DFT results

Crystal & Symmetry & Method & Remark & Energy relative to the composition-weighted average of GeO2 and GeSe2 in their P41212 forms [meV/atom] \\
\hline
Ge4Se5O3 & #1 & HSE06 & doubtful: the cell and its end members may not have kept one structure & 86.15 \\
Ge2SeO3 & #4 & r2SCAN & - & 49.07 \\